DFT results

Ga5AlP2As4 [No. 25], +1.8% shear, axes [010] and [001]; SCAN; hole mass (harmonic mean over directions): 0.185 m_e; energy relative to the unstrained cell: 1.387 meV/atom; shear stress: 1.123 GPa
AgCrP2S6 [P2/c]; r2SCAN+rVV10 (remark: not the ground state; doubtful); hole mass (harmonic mean over directions): 2.029 m_e
MgZn5Se2Te4 [P3m1], -2.4% biaxial strain in the (0001) plane; r2SCAN; hole mass (harmonic mean over directions): 0.351 m_e; energy relative to the unstrained cell: 10.42 meV/atom; mean in-plane stress, positive in tension: -2.661 GPa
LiNbO2 [P63/mmc]; mTASK; hole mass (harmonic mean over directions): 0.648 m_e
Cs2HI [P4/mbm], -0.5% biaxial strain in the (001) plane; MS2; hole mass (harmonic mean over directions): 3.612 m_e; energy relative to the unstrained cell: 0.169 meV/atom; mean in-plane stress, positive in tension: -0.112 GPa
LuSiO [No. 166], +3.38% shear, axes [11-20] and [1-100]; PBEsol; hole mass (harmonic mean over directions): 0.711 m_e; energy relative to the unstrained cell: 3.762 meV/atom; shear stress: 2.241 GPa
SnPt3S8 [No. 12]; r2SCAN+rVV10 (remark: doubtful); hole mass (harmonic mean over directions): 0.944 m_e
LiNaAl2Se4 [No. 121]; TASK; hole mass (harmonic mean over directions): 1.259 m_e
Al5P2As2Sb [C2]; LDA; hole mass (harmonic mean over directions): 0.327 m_e
NaCP [Cm], at 0.5 GPa; r2SCAN (remark: doubtful); hole mass (harmonic mean over directions): 1.664 m_e
PbZnTe2 [R3m], -1% biaxial strain in the (0001) plane; SG4; hole mass (harmonic mean over directions): 0.399 m_e
Ag3GeF7 [No. 160]; LDA (remark: doubtful); hole mass (harmonic mean over directions): 3.075 m_e
CaLi4Sb2 [R-3m]; r2SCAN; hole mass (harmonic mean over directions): 0.298 m_e
C12H10Cl2HgN2O4 [No. 2], at p = 0.5 GPa; rVV10 (remark: doubtful); hole mass (harmonic mean over directions): 2.051 m_e
MgZrSi2O7 [C2]; HLE16; hole mass (harmonic mean over directions): 3.433 m_e
Be2SSe [No. 122], -2% isotropic strain within the (100) plane; PBEsol; hole mass (harmonic mean over directions): 0.411 m_e; energy relative to the unstrained cell: 6.742 meV/atom; mean in-plane stress, positive in tension: -3.370 GPa
CdHgZn2S4 [Ama2]; r2SCAN; hole mass (harmonic mean over directions): 0.356 m_e; energy relative to the I-4 order: 17.74 meV/atom
In2Ga2Al3As7 [No. 160]; AK13; hole mass (harmonic mean over directions): 0.290 m_e
C4H5N3O2 [P1], at 4 GPa; r2SCAN+D3(BJ)-ATM; hole mass (harmonic mean over directions): 1.528 m_e
Ga7AlSe8 [No. 156]; LDA; hole mass (harmonic mean over directions): 0.252 m_e
PtBr2I2 [No. 65]; TASK; hole mass (harmonic mean over directions): 1.016 m_e
C4H9PO4S [No. 7], uniaxial strain ∥ [001]: +3%; LDA; hole mass (harmonic mean over directions): 1.800 m_e
ScAl6BAs8 [No. 156]; r2SCAN; hole mass (harmonic mean over directions): 0.263 m_e
CsTl2NbTe4 [No. 121]; r2SCAN; hole mass (harmonic mean over directions): 0.538 m_e
Ba3GeO5 [No. 215]; OFR2 (remark: doubtful); hole mass (harmonic mean over directions): 1.050 m_e
CsCl-type SrTe, at p = 1 GPa; LDA (remark: doubtful: the gap is so narrow that the bands may be inverted); hole mass (harmonic mean over directions): 0.253 m_e
Sr3Zn3SeTeS4 [No. 5]; PBEsol; hole mass (harmonic mean over directions): 0.518 m_e
RbTl2TaSe4 [No. 121]; PBEsol; hole mass (harmonic mean over directions): 0.536 m_e; shear modulus (Hill average): 5.69 GPa; Young's modulus (Hill average): 15.61 GPa; elastic constant C11: 54.04 GPa; elastic constant C12: 9.10 GPa
zinc-blende BN; GLLB-SC; hole mass (harmonic mean over directions): 0.896 m_e
C12H16NiO2Se8 [No. 2], cell parameters taken from C12H16NiO2S8; rVV10 (remark: doubtful); hole mass (harmonic mean over directions): 1.973 m_e
Pb3Zn4Se7 [Cm]; SG4; hole mass (harmonic mean over directions): 0.820 m_e
ScY2GaN4 [Cmmm], on the lattice of ScIn2GaN4; r2SCAN; hole mass (harmonic mean over directions): 0.430 m_e